DFT results

PBE predicts that a Cd2MgO2S2Zn(1 1 0) slab (Amm2, no. 38) (film 3.5 angstroms in thickness) has a surface formation energy of 0.45 J/m2. PBEsol predicts that O4TaTi (I41md, no. 109) has a N(E) within ~0.4 eV of E_F of 0.463 states/eV per atom, a spin polarization near the Fermi level of 58.13 % and a largest single-site spin moment (m_max) of 0.659 μ_B.